DFT results

Tl2CdSnSe4 (I-42m) | r2SCAN+rVV10 | lowest optical vibration 25 cm⁻¹ | highest vibration at Γ, with the longitudinal shift 249 cm⁻¹ | frequency of Tl in step with its own copies 44 cm⁻¹
Tl2CdGeTe4 (I-42m) | r2SCAN+rVV10 | lowest optical vibration 27 cm⁻¹ | highest vibration at Γ, with the longitudinal shift 225 cm⁻¹ | frequency of Tl in step with its own copies 41 cm⁻¹